Simulation summary

SnCdPbS3 (space group P3m1), -0.75% isotropic strain within the (0001) plane | MS2 | energy relative to the unstrained structure 0.916 meV/atom | direction-averaged in-plane stress σ_ip (positive for tension) -0.747 GPa
TiMg6O8 (space group Fm-3m), uniaxially strained by +1.5% along [001] | DSH | calculated electronic band gap 7.71 eV